Computed values

(2×1)-reconstructed Si(100) surface with each dimer atom capped by one Cl, surface Cl atom (with no bond; accepting an H bond from O; 1.0 Å below the adsorbate-free surface's top heavy atom) beside reacted BuPO3H2 (bonded to the surface, from which Cl came loose), 0.42 nm⁻² coverage by HSE06 ΔSCF on r²SCAN+rVV10 geometries (remark: its lab check passed, but had no case like this; other products may be lower) => Cl 2p3/2 core ionization energy (relative to the vacuum level of the surface with no adsorbate, calibrated using one experimental peak) 202.96 eV
bare Ta(110) slab, Cl atom (in ClW; bonded to W) of reacted WCl5 (split into ClW (on Ta) and 4 × Cl (on Ta)), 0.81 nm⁻² coverage by r²SCAN ΔSCF on r²SCAN+rVV10 geometries (remark: its lab check passed, but had no case like this; other products may be lower) => binding energy of the Cl 2p3/2 photoemission line (zero at the Fermi level, calibrated using one measured line) 198.21 eV
bare W(110) slab, Cl atom (in BCl2; bonded to B, and to W of the surface) of the adsorbed product of the step BCl3 → BCl2* + Cl*, 0.88 nm⁻² coverage by PBEsol ΔSCF on r²SCAN+rVV10 geometries (remark: its lab check passed, but had no case like this; the product may have lower forms) => binding energy of the Cl 2p3/2 photoemission line (zero at the Fermi level, calibrated using one measured line) 199.26 eV
bare, unpassivated (110) InP, Cl atom (bonded to Mo; Cl-Mo 2.42 Å) of intact adsorbed MoO2Cl2, 0.68 nm⁻² coverage by HSE06 ΔSCF on r²SCAN+rVV10 geometries (remark: its lab check passed, but had no case like this; less sure, as electrons probably drifted into a level that the hole pulls down) => Cl 2p3/2 core ionization energy (relative to the vacuum level of the surface with no adsorbate, calibrated using one experimental peak) 203.13 eV
bare monoclinic HfO2(-111), Cl atom (bonded to 2 Hf of the surface) of reacted GeCl4 (split into Cl3Ge (on Hf and O) and Cl (on Hf)), coverage 0.76 per nm² by PBEsol ΔSCF on r²SCAN+rVV10 geometries (remark: its lab check passed, but had no case like this; other products may be lower) => Cl 2p3/2 core ionization energy (relative to the vacuum level of the surface with no adsorbate, calibrated using one experimental peak) 203.57 eV
hydroxylated monoclinic ZrO₂(1̄11) surface (4.5 bridging OH/nm²), Cl atom (bonded to Si; accepting an H bond from O) of intact adsorbed Si(nPr)Cl3, 0.75 nm⁻² coverage by PBEsol ΔSCF on r²SCAN+rVV10 geometries (remark: its lab check passed, but had no case like this; partly dissociated, with a bond stretched by over 18%; at best metastable, as a reacted form is lower; a bond of the surface opens) => Cl 2p3/2 core ionization energy (relative to the vacuum level of the surface with no adsorbate, calibrated using one experimental peak) 203.08 eV
clean (101̄0) surface of wurtzite ZnO, Cl atom (bonded to Mo, and to Zn of the surface) of intact adsorbed MoO2Cl2, 0.75 nm⁻² coverage by HSE06 ΔSCF on r²SCAN+rVV10 geometries (remark: its lab check passed, but had no case like this; partly dissociated, with a bond stretched by over 18%; at best metastable, as a reacted form is lower) => Cl 2p3/2 core ionization energy (relative to the vacuum level of the surface with no adsorbate, calibrated using one experimental peak) 204.09 eV
clean bixbyite In₂O₃(111) surface, Cl atom (bonded to 2 In of the surface) of reacted Cl2 (split into Cl (on O) and Cl (on In)), 0.56 nm⁻² coverage by PBEsol ΔSCF on r²SCAN+rVV10 geometries (remark: its lab check passed, but had no case like this; other products may be lower) => Cl 2p3/2 core ionization energy (relative to the vacuum level of the surface with no adsorbate, calibrated using one experimental peak) 203.54 eV
(010) β-Ga₂O₃ hydroxylated to 5.8 bridging and 5.8 terminal OH/nm², Cl atom (in Cl5Si2; bonded to Si; one of 4 alike) of the adsorbed product of the step O-H* + Si2Cl6 → O-Si(SiCl3)Cl2* + HCl (SiCl3 = trichlorosilyl), 0.73 nm⁻² coverage by HSE06 ΔSCF on r²SCAN+rVV10 geometries (remark: its lab check passed, but had no case like this; the product may have lower forms) => Cl 2p3/2 core ionization energy (relative to the vacuum level of the surface with no adsorbate, calibrated using one experimental peak) 205.01 eV
bare β-Si3N4(0001), Cl atom (bonded to Si, and to Si of the surface; Cl-Si 2.48 Å, Cl-surface Si 2.08 Å) of intact adsorbed Si2Cl6, coverage 0.67 per nm² by HSE06 ΔSCF on r²SCAN+rVV10 geometries (remark: its lab check passed, but had no case like this; the surface is metastable, as it has a lower form; partly dissociated, with a bond stretched by over 18%; at best metastable, as a reacted form is lower) => Cl 2p3/2 core ionization energy (relative to the vacuum level of the surface with no adsorbate, calibrated using one experimental peak) 205.47 eV
structurally distorted (100)-oriented cubic TaN with a bare surface, Cl atom (in Cl4MoO; bonded to Mo, and to Ta of the surface; one of 3 alike) of reacted MoOCl4 (split into Cl4Mo (on N and Ta) and O (on Ta)), 0.65 nm⁻² coverage by PBEsol ΔSCF on r²SCAN+rVV10 geometries (remark: its lab check passed, but had no case like this; the thin slab distorts; the surface is metastable, as it has a lower form; the slab is probably too thin, so it may be 0.4 eV off; other products may be lower) => binding energy of the Cl 2p3/2 photoemission line (zero at the Fermi level, calibrated using one measured line) 199.23 eV
bare, unpassivated (101) surface of the anatase polymorph of TiO₂, Cl atom (bonded to Al, and to Ti of the surface) of intact adsorbed AlMe2Cl, 0.86 nm⁻² coverage by PBEsol ΔSCF on r²SCAN+rVV10 geometries (remark: its lab check passed, but had no case like this) => Cl 2p3/2 core ionization energy (relative to the vacuum level of the surface with no adsorbate, calibrated using one experimental peak) 203.99 eV
bare Cu2O(111), Cl atom (bonded to Cu of the surface) of reacted SiCl4 (split into Cl3Si (on Cu and O) and Cl (on Cu)), coverage 0.81 per nm² by PBEsol ΔSCF on r²SCAN+rVV10 geometries (remark: its lab check passed, but had no case like this; another termination may be more stable; the surface is metastable, as it has a lower form; includes a rearrangement of the slab; other products may be lower) => Cl 2p3/2 core ionization energy (relative to the vacuum level of the surface with no adsorbate, calibrated using one experimental peak) 203.17 eV
bare, unpassivated (100) TiN, Cl atom (bonded to W) of intact adsorbed WOCl4, 0.86 nm⁻² coverage by PBEsol ΔSCF on r²SCAN+rVV10 geometries (remark: its lab check passed, but had no case like this; a charge-transfer final state, so the main line may lie higher) => binding energy of the Cl 2p3/2 photoemission line (zero at the Fermi level, calibrated using one measured line) 198.00 eV
bare Co(0001), Cl atom (bonded to Ta, and to Co of the surface; one of 2 alike) of intact adsorbed TaCl5, coverage 1.19 per nm² by RPBE ΔSCF on r²SCAN+rVV10 geometries (remark: its lab check passed, but had no case like this) => binding energy of the Cl 2p3/2 photoemission line (zero at the Fermi level, calibrated using one measured line) 198.81 eV
Si₀.₅Ge₀.₅(100)(2×1) surface with one chlorine atom bonded to each end of every dimer, surface Cl atom (bonded to Zn of the adsorbate; 0.8 Å below the adsorbate-free surface's top heavy atom) beside reacted ZnEt2 (split into C2H5ClZn (with Cl from the slab, on Cl) and C2H5 (on Ge)), 0.82 nm⁻² coverage by PBEsol ΔSCF on r²SCAN+rVV10 geometries (remark: its lab check passed, but had no case like this; one random arrangement of the alloy; other products may be lower) => Cl 2p3/2 core ionization energy (relative to the vacuum level of the surface with no adsorbate, calibrated using one experimental peak) 203.97 eV
chlorine-passivated α-Al₂O₃(0001), 5.1 terminal Cl + 5.1 bridging OH per nm², surface Cl atom (bonded to Hf of the adsorbate; accepting an H bond from O; level with the adsorbate-free surface's top heavy atom) beside the adsorbed product of the step O-H* + Hf(NEtMe)4 → O-Hf(NEtMe)3* + HNEtMe, 0.73 nm⁻² coverage by PBEsol ΔSCF on r²SCAN+rVV10 geometries (remark: its lab check passed, but had no case like this; the product may have lower forms) => Cl 2p3/2 core ionization energy (relative to the vacuum level of the surface with no adsorbate, calibrated using one experimental peak) 205.09 eV
bare NiAl(110), Cl atom (bonded to W, and to Ni of the surface) of intact adsorbed WCl6, coverage 1.08 per nm² by RPBE ΔSCF on r²SCAN+rVV10 geometries (remark: its lab check passed, but had no case like this; partly dissociated, with a bond stretched by over 18%; may be in another magnetic state; at best metastable, as a reacted form is lower) => binding energy of the Cl 2p3/2 photoemission line (zero at the Fermi level, calibrated using one measured line) 198.91 eV
α-cristobalite SiO₂(101) surface with 4.9 single silanol groups per nm², Cl atom (in Cl2H2O2W; bonded to W) of the adsorbed product of the step O-WCl3(OH)* + H2O → O-WCl2(OH)2* + HCl (earlier: WCl5 binds at O-H and loses Cl as HCl, then H2O replaces the grafted group's Cl with OH, releasing HCl), 0.61 nm⁻² coverage by r²SCAN ΔSCF on r²SCAN+rVV10 geometries (remark: its lab check passed, but had no case like this; the product may have lower forms) => Cl 2p3/2 core ionization energy (relative to the vacuum level of the surface with no adsorbate, calibrated using one experimental peak) 204.83 eV
AlN(101̄0) surface with every topmost Al capped by one NH₂ and every topmost N by one H, Cl atom (in Cl3Si; bonded to Si; Cl-Si 2.09 Å; one of 2 alike) of the adsorbed product of the step N-H* + SiCl4 → N-SiCl3* + HCl, 1.08 nm⁻² coverage by PBEsol ΔSCF on r²SCAN+rVV10 geometries (remark: its lab check passed, but had no case like this; the product may have lower forms) => Cl 2p3/2 core ionization energy (relative to the vacuum level of the surface with no adsorbate, calibrated using one experimental peak) 203.08 eV
bare Ag(111) slab, Cl atom (in ClMoO2; bonded to Mo) of the adsorbed product of the step MoO2Cl2 → MoO2Cl* + Cl*, 0.87 nm⁻² coverage by PBEsol ΔSCF on r²SCAN+rVV10 geometries (remark: its lab check passed, but had no case like this; the product may have lower forms) => binding energy of the Cl 2p3/2 photoemission line (zero at the Fermi level, calibrated using one measured line) 198.58 eV
orthorhombic Hf0.5Zr0.5O2(100) on amorphous SiO2, added Cl atom (bonded to 1 Zr at 2.45 Å and 2 Hf at 2.52 to 2.84 Å; 0.6 Å into the orthorhombic Hf0.5Zr0.5O2 from the interface) at an O vacancy with added Cl (charge -1; 0.6 Å into the orthorhombic Hf0.5Zr0.5O2 from the interface) in a stack by HSE06 ΔSCF (remark: atoms' shifts narrowly missed their lab check; one small model of the interface; the alloy is an ordered stand-in) => core-level Cl 2p3/2 binding energy (from the valence band maximum of orthorhombic Hf0.5Zr0.5O2, calibrated to one measured line) 195.94 eV
bare Pt(111) slab, Cl atom (in Cl3Ti; bonded to Ti) of the adsorbed product of the step TiCl4 → TiCl3* + Cl*, 0.94 nm⁻² coverage by PBEsol ΔSCF on r²SCAN+rVV10 geometries (remark: its lab check passed, but had no case like this; the program warned about the relaxation's electronic state; the product may have lower forms) => binding energy of the Cl 2p3/2 photoemission line (zero at the Fermi level, calibrated using one measured line) 198.02 eV
hydroxylated hexagonal La₂O₃(0001) with a surface OH concentration of 10.0 × 10¹⁴ cm⁻², Cl atom (in AlClHO; bonded to Al; accepting an H bond from O) of the adsorbed product of the step O-AlMeCl* + H2O → O-AlCl(OH)* + CH4 (earlier: AlMe2Cl monomer binds at O-H and loses Me as CH4), 0.83 nm⁻² coverage by PBEsol ΔSCF on r²SCAN+rVV10 geometries (remark: its lab check passed, but had no case like this; one of several forms of this termination; the surface is metastable, as it has a lower form; the product may have lower forms; a little less sure, as it converged slowly) => Cl 2p3/2 core ionization energy (relative to the vacuum level of the surface with no adsorbate, calibrated using one experimental peak) 202.97 eV